Calculated properties

Ru3TaO8 in R-3 was studied in DFT (PBEsol), where its theoretical electronic band gap equals 0.0 eV. ZnCo3Mn5Ti3 in P3m1 was studied in DFT (PBEsol), where its density of states within about 0.4 eV of the Fermi energy equals 1.168 states/eV per atom, its spin polarization around the Fermi energy equals -1.11 % and its maximum spin magnetic moment on a single atom equals 1.052 μB. Within MS1, ordered PbZnS1.5Te0.5 in R3m (remark: doubtful: it includes the strain energy of another functional's geometry) is found to have a formation energy of -0.4 eV atom⁻¹. Within PET-MAD-S 1.6 (machine-learned potential), Ga2YAg3Se6 in I-4 is found to have a min. optical phonon freq. at Γ (imag. as negative) of 11.58 cm⁻¹. Within rVV10, C8O4Te2 in Pnnm is found to have an electron effective mass m* of 1.40 mₑ. CuNi2Al4Co in P4mm was studied in r2SCAN meta-GGA, where its theoretical electronic band gap equals 0.0 eV. Within HSE06 hybrid DFT, ZnPb5STe5 in P3m1 is found to have a formation energy of -0.3 eV atom⁻¹. Within r2SCAN meta-GGA, ordered Sn1.5Si1.5Pb in P3m1 is found to have a formation energy of 0.3 eV atom⁻¹. Within HSE06 hybrid DFT, Ru7Ta in Fm-3m is found to have a density of states within about 0.2 eV of the Fermi energy of 0.626 states/eV per atom. Within RPA@r2SCAN, CaPbTe2 in P4/mmm is found to have a formation energy of -1.2 eV atom⁻¹. Zn4Zr3Si2 in P-62m was studied in HSE06 hybrid DFT, where its theoretical electronic band gap equals 0.0 eV. ordered ScTe0.75Se0.25 in Cmmm (-1.2% uniaxial strain along [100]) was studied in PET-MAD-S 1.6 (machine-learned potential), where its strain energy equals 0.779 meV/atom and its stress along the uniaxial loading direction (positive for tension) equals -0.861 GPa. Mg2AuInS4 in I-42m (+1% biaxial strain in the (001) plane) was studied in r2SCAN meta-GGA, where its hole eff. mass (directional harmonic avg.) equals 0.574 mₑ, its strain energy equals 0.736 meV/atom and its mean in-plane normal stress in the tension-positive convention equals 0.524 GPa. Within DFT-LDA, Mn2CoZn in F-43m (remark: not the ground state; doubtful) is found to have a maximum spin magnetic moment on a single atom of 2.133 μB. ordered In0.5Al0.5O in Cm was studied in HSE06 hybrid DFT, where its theoretical electronic band gap equals 1.5 eV. YGe3 in Cmcm (at 4 GPa) was studied in HSE06 hybrid DFT, where its theoretical electronic band gap equals 0.0 eV.